Q: What does r²SCAN give for a neutral H interstitial in SnSSe (space group R3m) (24-atom cell)?
A: The largest shift of a host atom is 0.308 Å.

Task: estimate the GGA-PBEsol result for the TiWCu (100) surface (space group P4/nmm) (slab thickness = 7.8 Å).
Answer: work function 3.93 eV